First-principles data

r2SCAN+rVV10 run on a-Ge26Te16S58 (remark: a learned potential made the glass) finished: harmonic heat capacity (500 K) = 0.413 J/(g K), harmonic heat capacity (600 K) = 0.418 J/(g K)
r2SCAN+rVV10 run on amorphous 58.7Al2O3·23.8SrO·17.5ZrO2 (remark: a learned potential made the glass) finished: harmonic heat capacity (500 K) = 0.788 J/(g K), harmonic heat capacity (600 K) = 0.825 J/(g K)
r2SCAN+rVV10 run on amorphous Hf67Ti25Ta8 oxide (remark: a learned potential made the glass) finished: harmonic heat capacity (500 K) = 0.376 J/(g K), harmonic heat capacity (600 K) = 0.389 J/(g K)
r2SCAN+rVV10 run on amorphous 95.8HfO2·4.2La2O3 (remark: a learned potential made the glass) finished: harmonic heat capacity (500 K) = 0.320 J/(g K), harmonic heat capacity (600 K) = 0.330 J/(g K)
r2SCAN+rVV10 run on amorphous Ga39Zn39In22 oxide (remark: a learned potential made the glass) finished: harmonic heat capacity (100 K) = 0.207 J/(g K), harmonic heat capacity (150 K) = 0.296 J/(g K), harmonic heat capacity (200 K) = 0.364 J/(g K), harmonic heat capacity (250 K) = 0.415 J/(g K), harmonic heat capacity (300 K) = 0.452 J/(g K), harmonic heat capacity (400 K) = 0.499 J/(g K)
r2SCAN+rVV10 run on amorphous 66SiO2·34ZnO (remark: a learned potential made the glass) finished: harmonic heat capacity (100 K) = 0.260 J/(g K), harmonic heat capacity (150 K) = 0.384 J/(g K), harmonic heat capacity (200 K) = 0.484 J/(g K), harmonic heat capacity (250 K) = 0.566 J/(g K), harmonic heat capacity (300 K) = 0.634 J/(g K), harmonic heat capacity (400 K) = 0.735 J/(g K)
r2SCAN+rVV10 run on amorphous 54SnO2·25.5Ga2O3·20.4In2O3 (remark: a learned potential made the glass) finished: harmonic heat capacity (500 K) = 0.470 J/(g K), harmonic heat capacity (600 K) = 0.485 J/(g K)
r2SCAN run on amorphous Ti58Mo24W6Si12 alloy (remark: a learned potential made the glass) finished: harmonic heat capacity (100 K) = 0.211 J/(g K), harmonic heat capacity (150 K) = 0.281 J/(g K), harmonic heat capacity (200 K) = 0.318 J/(g K), harmonic heat capacity (250 K) = 0.339 J/(g K), harmonic heat capacity (300 K) = 0.351 J/(g K), harmonic heat capacity (400 K) = 0.364 J/(g K)